## Sc grain-boundary diffusion in fcc Rh along the Σ5 (310)[001] symmetric tilt boundary
RPBE results
remark: the same calculation in r2SCAN missed its lab check
energy of the substitutional Sc above the most stable state of Sc there: 0.00 eV
energy of the pair of substitutional Sc and a vacancy on Rh sites above the most stable state of Sc there: 1.10 eV
energy of the Sc interstitial or interstitialcy above the most stable state of Sc there: 0.84 eV